crystal; space group; system; functional; cell volume per atom [Å3/atom]
rhombohedral Al2C3Zr5; R-3m, No. 166; +0.8% isotropic strain within the (11-20) plane; DFT (PBEsol); 16.4
monoclinic HfN6Nb5; C2/m, No. 12; -0.75% [100] uniaxial strain; DFT (PBE); 11.0
monoclinic ordered Rb0.5K0.5Re2As2; C2/m, No. 12; +1% isotropic strain within the (010) plane; DFT-LDA; 21.5
cubic Al2Ba; Fd-3m, No. 227; -; DFT (PBE); 25.9